Hg3Cd2O4 (space group C2/m, no. 12) | hybrid DFT (HSE06) | calculated band gap 1.76 eV
CsCuSe (space group Cmce, no. 64) | hybrid DFT (HSE06) | calculated band gap 1.76 eV
Sc2CoCuSn2 (space group P3m1, no. 156) | DFT (r2SCAN) | calculated band gap 0.00 eV
Y3RhIr2Sn3 (space group P-62m, no. 189), spin polarization neglected | DFT (r2SCAN) | calculated band gap 0.00 eV
Mg5TeO6(TeO3)2 (space group R3, no. 146) | r2SCAN+rVV10 | calculated band gap 3.82 eV
Ba2TiO4 (space group Fmm2) | hybrid DFT (HSE06) | calculated band gap 3.63 eV
zircon-type ZrSiO4 | DD-r2SCANH with spin-orbit coupling | calculated band gap 7.76 eV [expt.: band gap = 6.5 eV (body-centred tetragonal, approximate)]
TlPb2Br5 (space group I4/mcm) | hybrid DFT (HSE06) | calculated band gap 3.72 eV
Na2PdH6 (space group P4_2/mnm, no. 136) | hybrid DFT (HSE06) | calculated band gap 3.77 eV
CsAuO2 (space group Immm) | DD-r2SCANH with spin-orbit coupling | calculated band gap 4.72 eV
Na2NiP2 (space group Cmcm, no. 63) | DFT (r2SCAN) | calculated band gap 0.22 eV
KNO (space group Cmce, no. 64) | r2SCANh | calculated band gap 3.81 eV
LaMn2Ni3 (space group Amm2, no. 38) | DFT (r2SCAN) | calculated band gap 0.00 eV
SbSCl7 (space group P-1, no. 2) | r2SCAN+D4 | calculated band gap 1.93 eV
PtIBr (space group Cm, no. 8) | hybrid DFT (HSE06) | calculated band gap 1.54 eV
Sc2Zr3Sb4 (space group P6_3/mcm, no. 193) | DFT (r2SCAN) | calculated band gap 0.00 eV